The etch step *Zr + *OH + HCl(g) + H2O(g) → *Zr-Cl + H2O(g) + H2O(g) (HCl turning OH into H2O, with H2O as the proton's relay) on hydroxylated monoclinic ZrO2(-111), with 4.5 bridging OH per nm² (1.33 nm² cell) was studied in ωB97M-V//r²SCAN+rVV10 (remark: not checked against measurements; a better way to the gas may need less), where its energy to desorb both gaseous products equals 2.38 eV.
Within r²SCAN+rVV10, the etch step *Hf + *OH + HF(g) + H2O(g) → *Hf-F + H2O(g) + H2O(g) (HF turning OH into H2O, with H2O as the proton's relay) on hydroxylated monoclinic HfO2(-111), with 2.3 terminal OH, 2.3 bridging OH and 2.3 H2O per nm² (1.31 nm² cell) (remark: not checked against measurements; a better way to the gas may need less) is found to have an energy to desorb both gaseous products of 1.96 eV.
The etch step (*O)SnF3 + HF(g) + H2O(g) → *OH + H2O(g) + SnF4(g) (HF breaking the last Sn-O back bond, with H2O as the proton's relay; once the site has reacted with 2 HF; Sn in place of the reacting Si atom; the site also has a dative bond to *OH) on α-cristobalite SiO₂(101) surface with 4.9 single silanols/nm² (1.63 nm² supercell) was studied in r²SCAN+rVV10 (remark: not checked against measurements; a better way to the gas may need less; other bonds change too), where its ΔE_des for removal of both gas-phase products equals 2.47 eV.
Within RPBE//r²SCAN+rVV10, the etch step (*Si)SiF3 + HF(g) + H2O(g) → *SiH + H2O(g) + SiF4(g) (HF breaking the last Si-Si back bond, with H2O as the proton's relay; once the site has reacted with 2 HF) on Si(111) with one H bonded to every outermost Si atom (surface unit cell of 1.15 nm²) (remark: not checked against measurements; a better way to the gas may need less; the product probably lies well above its usual form) is found to have an energy to desorb both gaseous products of -0.38 eV.